Calculated properties

| compound | space group | functional | result |
|---|---|---|---|
| enargite Cu$_3$AsS$_4$ | - | the study of doping limits (r²SCAN, against HSE06's band edges) | p-type doping limit above the valence-band top -1.12 eV; n-type doping limit below the conduction-band bottom 0.36 eV |
| hexagonal CuSc$_3$SiS$_7$ | No. 173 | the study of doping limits (r²SCAN, against HSE06's band edges) | p-type doping limit above the valence-band top 0.80 eV; n-type doping limit below the conduction-band bottom 0.85 eV; lower doping limit 0.80 eV |
| rhombohedral MgAl$_2$Te$_4$ | No. 166 | the study of doping limits (r²SCAN+rVV10, against HSE06's band edges) | p-type doping limit above the valence-band top 0.28 eV; n-type doping limit below the conduction-band bottom 0.60 eV |
| monoclinic P$_2$O$_3$ (phosphorus(III) oxide) | No. 4 | the study of doping limits (r²SCAN+rVV10, against HSE06's band edges) | p-type doping limit above the valence-band top -1.05 eV |
| monoclinic Sn$_4$B$_2$O$_{11}$ | No. 3 | the study of doping limits (r²SCAN, against HSE06's band edges) | p-type doping limit above the valence-band top 1.77 eV |
| monoclinic Mg$_5$Ga$_2$Se$_8$ | No. 3 | the study of doping limits (r²SCAN, against HSE06's band edges) | p-type doping limit above the valence-band top 0.76 eV; n-type doping limit below the conduction-band bottom 0.71 eV; lower doping limit 0.71 eV |
| phenacite-type zinc orthogermanate | - | the study of doping limits (r²SCAN, against HSE06's band edges) | p-type doping limit above the valence-band top 1.39 eV; n-type doping limit below the conduction-band bottom -0.79 eV |
| orthorhombic K$_2$PdTe$_2$ | No. 71 | the study of doping limits (r²SCAN+rVV10, against HSE06's band edges) | p-type doping limit above the valence-band top -0.98 eV; n-type doping limit below the conduction-band bottom -0.58 eV |
| cubic LiMg$_6$InS$_8$ | No. 225 | the study of doping limits (r²SCAN, against HSE06's band edges) | p-type doping limit above the valence-band top 1.07 eV; n-type doping limit below the conduction-band bottom 0.73 eV; lower doping limit 0.73 eV |
| orthorhombic La$_2$ZrTe$_4$Se | No. 62 | the study of doping limits (r²SCAN+rVV10, against HSE06's band edges) | p-type doping limit above the valence-band top -0.27 eV; n-type doping limit below the conduction-band bottom 0.02 eV |
| tetragonal MgAl$_2$SiN$_4$ | No. 121 | the study of doping limits (r²SCAN, against HSE06's band edges) | p-type doping limit above the valence-band top 1.95 eV; n-type doping limit below the conduction-band bottom 0.01 eV |
| zinc blende ZnS | No. 216 | the study of doping limits (r²SCAN, against HSE06's band edges) | p-type doping limit above the valence-band top -0.38 eV; n-type doping limit below the conduction-band bottom 0.12 eV |
| tetragonal In$_4$GaSbAs$_4$ | No. 82 | the study of doping limits (r²SCAN, against HSE06's band edges) | p-type doping limit above the valence-band top -0.54 eV; n-type doping limit below the conduction-band bottom -1.06 eV |
| hexagonal MoTeSe | No. 187 | the study of doping limits (r²SCAN+rVV10, against HSE06's band edges) | p-type doping limit above the valence-band top -1.19 eV; n-type doping limit below the conduction-band bottom -1.34 eV |
| orthorhombic NaLa$_4$AgO$_8$ | No. 53 | the study of doping limits (r²SCAN, against HSE06's band edges) | p-type doping limit above the valence-band top 1.09 eV |
| MgAl4SiAs6 | P-421m | the study of doping limits (r²SCAN, against HSE06's band edges) | p-type doping limit above the valence-band top 0.79 eV; n-type doping limit below the conduction-band bottom 0.60 eV; lower doping limit 0.60 eV |
| orthorhombic InAlN$_2$ | No. 33 | the study of doping limits (r²SCAN, against HSE06's band edges) | p-type doping limit above the valence-band top 0.28 eV; n-type doping limit below the conduction-band bottom -1.33 eV |
| rhombohedral CsScSeS | No. 160 | the study of doping limits (r²SCAN+rVV10, against HSE06's band edges) | p-type doping limit above the valence-band top -0.14 eV; n-type doping limit below the conduction-band bottom -0.05 eV; higher doping limit -0.05 eV |
| tetragonal CaCuN | No. 131 | the study of doping limits (r²SCAN, against HSE06's band edges) | p-type doping limit above the valence-band top -0.49 eV; n-type doping limit below the conduction-band bottom -0.71 eV |
| Al8SbP7 | P3m1 | the study of doping limits (r²SCAN, against HSE06's band edges) | p-type doping limit above the valence-band top -0.56 eV; n-type doping limit below the conduction-band bottom -0.58 eV; higher doping limit -0.56 eV |
| trigonal HfAl$_4$C$_4$ | No. 164 | the study of doping limits (r²SCAN, against HSE06's band edges) | p-type doping limit above the valence-band top 0.10 eV; n-type doping limit below the conduction-band bottom -1.19 eV |
| orthorhombic CaB$_2$C$_4$ | No. 38 | the study of doping limits (r²SCAN, against HSE06's band edges) | p-type doping limit above the valence-band top 0.25 eV; n-type doping limit below the conduction-band bottom -1.60 eV |
| Na3SeF | Pm-3m | the study of doping limits (r²SCAN, against HSE06's band edges) | p-type doping limit above the valence-band top -0.10 eV; n-type doping limit below the conduction-band bottom 0.12 eV |
| pyrite-type MgSe$_2$ | No. 205 | the study of doping limits (r²SCAN+rVV10, against HSE06's band edges) | p-type doping limit above the valence-band top -0.12 eV; n-type doping limit below the conduction-band bottom 0.79 eV; lower doping limit -0.12 eV |